First-principles data

| crystal | space group | system | method | remark | result |
|---|---|---|---|---|---|
| VTe5 | - | Br substituting for Te (6-fold site) in a sheet, 1 in 30 | HSEsol | - | net spin magnetisation per cell 7.166 μB; maximum site-projected spin moment 1.953 μB |
| BaCaSbBr | R-3m | neutral point defect V_Ca, 32-atom cell | r²SCAN+D3(BJ)-ATM | - | net spin magnetisation per cell 2 μB; maximum site-projected spin moment 0.313 μB |
| fergusonite lanthanum orthoniobate | - | point defect Lu_Nb, 1 in 4 | DFT-r2SCAN | - | net spin magnetisation per cell 2 μB; maximum site-projected spin moment 0.692 μB |
| CdSnGe2O7 | Imma | Ag substituting for Cd, 1 in 4 | DFT-r2SCAN | - | net spin magnetisation per cell 1 μB; maximum site-projected spin moment 0.441 μB |
| yttrium zinc nitride (YZn3N3) | P6_3/mmc | point defect Si_N (6-fold site), 16.7% Si | DFT-HSE06 | doubtful | net spin magnetisation per cell 0.125 μB; maximum site-projected spin moment 0.063 μB |
| silver zinc chloride (Ag2ZnCl4) | I-4 | neutral point defect V_Cl, 35-atom cell | SOGGA11 | - | net spin magnetisation per cell 1 μB; maximum site-projected spin moment 0.137 μB |
| Ga5AlN4P2 | P3 | Ge substituting for N (next to 1 Al and 3 Ga), 1 in 12 | WC | doubtful | net spin magnetisation per cell 0.395 μB; maximum site-projected spin moment 0.041 μB |
| stannite-type Cu2HgGeS4 | - | vanadium-on-germanium substitution, 1 in 4 | DFT-PBEsol | doubtful: the moment doesn't fit the electron count, so bands are partly filled on this k-mesh | net spin magnetisation per cell 0.776 μB; maximum site-projected spin moment 0.793 μB |
| lithium mercury bromide (Li2HgBr4) | I-42m | neutral point defect Hg_Li, 35-atom cell | DFT-PBEsol | doubtful: the moment doesn't fit the electron count, so bands are partly filled on this k-mesh | net spin magnetisation per cell 0.750 μB; maximum site-projected spin moment 0.228 μB |
| chalcopyrite-type zinc silicon diphosphide | - | point defect Rh_Si, 12.5% Rh | PBEsol+SOC | doubtful: the moment doesn't fit the electron count, so bands are partly filled on this k-mesh | net spin magnetisation per cell 0.751 μB; maximum site-projected spin moment 0.220 μB; maximum absolute site-resolved orbital moment m_orb 0.009 μB |
| Mg3BN3 (magnesium boronitride) | P4/mmm | neutral point defect V_Mg (5-fold site), 56-atom cell | DFT-r2SCAN | - | net spin magnetisation per cell 2 μB; maximum site-projected spin moment 0.390 μB |
| sodium lutetium chloride (Na3LuCl6) | R3 | neutral point defect V_Na (site 3 of 3), 30-atom cell | DFT-PBEsol | - | net spin magnetisation per cell 0.997 μB; maximum site-projected spin moment 0.139 μB |
| Y2TiInN | P4/mmm | V substituting for Ti, 16.7% V | HSEsol | - | net spin magnetisation per cell 11.98 μB; maximum site-projected spin moment 2.191 μB |
| CdZnGeO4 | Cm | neutral point defect V_Cd (5-fold site), 28-atom cell | DFT-r2SCAN | - | net spin magnetisation per cell 2 μB; maximum site-projected spin moment 0.430 μB |
| barium niobium oxide (Ba2Nb2O7) | Cmc2_1 | point defect Hf_Nb (6-fold site), 1 in 8 | DFT-PBEsol | doubtful: it relaxed to a cell whose proportions differ from the given one's by over 8% | net spin magnetisation per cell 1 μB; maximum site-projected spin moment 0.336 μB |
| K4Re2OCl10 | Fmmm | point defect Tc_Re, 1 in 4 | MS1 | not the ground state; doubtful: the cells may be in different spin or electronic states, so their differences needn't come from the stated change | net spin magnetisation per cell 2 μB; maximum site-projected spin moment 1.921 μB |
| RbMnCl2Br | I4/mcm | neutral point defect V_Br, 30-atom cell | DFT-PBEsol | doubtful | net spin magnetisation per cell 0.000 μB; maximum site-projected spin moment 4.229 μB |
| zinc-blende ZnSe | F-43m | point defect Fe_Zn, 1 in 27 | DFT-r2SCAN | - | net spin magnetisation per cell 4 μB; maximum site-projected spin moment 3.438 μB |
| α-arsenic(III) telluride | C2/m | point defect Ta_As (6-fold site), 1 in 12 | DFT-r2SCAN | doubtful: the moment doesn't fit the electron count, so bands are partly filled on this k-mesh | net spin magnetisation per cell 1.25 μB; maximum site-projected spin moment 0.691 μB |
| Ga2BP3 | P3m1 | neutral point defect V_P (next to 3 B and 1 Ga), 24-atom cell | DFT-PBEsol | - | net spin magnetisation per cell 1 μB; maximum site-projected spin moment 0.203 μB |
| yttrium bismuth oxide (YBiO3) | R3c | point defect Br_O, 8.33% Br | AM05 | - | net spin magnetisation per cell 0.998 μB; maximum site-projected spin moment 0.475 μB |
| CrSiTe3 (chromium silicon tritelluride) | R-3 | point defect B_Si, 1 in 6 | r²SCAN+D3(BJ) | doubtful: the moment doesn't fit the electron count, so bands are partly filled on this k-mesh | net spin magnetisation per cell 17.88 μB; maximum site-projected spin moment 3.319 μB |
| Al3B5N5P3 | Cm | neutral point defect V_Al (site 3 of 3), 32-atom cell | r²SCAN+D3(BJ) | doubtful: the moment doesn't fit the electron count, so bands are partly filled on this k-mesh | net spin magnetisation per cell 1.143 μB; maximum site-projected spin moment 0.157 μB |
| SrCaNI | R3m | point defect Bi_Ca, 1 in 7 | DFT-PBEsol | - | net spin magnetisation per cell 1 μB; maximum site-projected spin moment 0.092 μB |